Calculated properties

InGaSe2 in P-6m2, +0.8% biaxial strain in the (0001) plane
functional: PBE+D3(BJ)
computed smallest direct gap: 0.323 eV

delafossite silver aluminate in R-3m
functional: HSE06
computed smallest direct gap: 4.409 eV

Mg2BaP2 in P-3m1, +1.2% biaxial strain in the (10-10) plane
functional: GW (G0W0 from LDA)
computed smallest direct gap: 2.421 eV

AgNaBr2 in P4/mmm, on the lattice of NaAgCl2
functional: HSE06@PBE
computed smallest direct gap: 4.264 eV